Calculated properties

With LAK on r2SCAN geometries, we obtain for an O atom (bonded to 2 In and 1 Ga; 2.90 Å from the defect) at an O vacancy holding one H (charge -1; as H on metal; the missing O was bonded to 1 In and 2 Ga; nearest metals In at 1.8 Å, Ga at 1.8 Å, Ga at 2.4 Å, Zn at 2.8 Å and In at 2.9 Å) in amorphous In-Ga-Zn oxide (In:Ga:Zn = 2:3:1) (remark: such values missed their lab check; a learned potential made the glass; metals trap two of the electrons, and in HSE06 such forms are almost never as stable as charge +1) a quadrupole coupling C_Q of ¹⁷O of 5.06 MHz.

Calculations on the gas-phase dissociative electron attachment e⁻ + MoCpMe(CO) → MoCp(CO)⁻ + CH3 with CCSD(T)//ωB97X-D3(BJ) (remark: not checked against measurements; some of this molecule's thresholds have a large triples correction; a ground state's spin is unsure) yield a thermochemical threshold energy at 0 K of 1.60 eV.